Simulation summary

With HSE06, we obtain for NbPd2 (space group I4/mmm) (remark: doubtful: it includes the strain energy of another functional's geometry) a formation energy of -0.52 eV/atom.
With PBEsol, we obtain for MgLaAuP2 (space group P3m1) a volume of 21.0 Å³/atom.
With mBEEF, we obtain for Y3PdCu2 (space group P4/mmm) a volume of 21.2 Å³/atom.
Calculations on SrPb4Se4S (space group Immm) with r2SCAN yield a density of 7.187 g/cm³, a mean distance to the nearest neighbour of 3.062 Å, a lattice constant a of 4.359 Å, a lattice constant b of 6.151 Å, a lattice constant c of 21.79 Å and a mean distance from Se to its 6 nearest neighbours of 3.089 Å.
Calculations on LaPd2Al (space group R-3m) with PET-OMAD-S (machine-learned potential) yield a volume of 20.3 Å³/atom.
With PBEsol, we obtain for LiGaSTe (space group I212121) a static dielectric constant of 9.7.
With r2SCAN, we obtain for L12 Fe3Ge (under biaxial strain of +1.6% in the (001) plane) (remark: without LO-TO splitting) a highest zone-center phonon frequency of 299 cm-1.
Calculations on LaGaTeSe (space group Pmc21) with PBEsol yield a transverse speed of sound in a polycrystal of 2.440 km/s and an elastic Debye temperature of 272.5 K.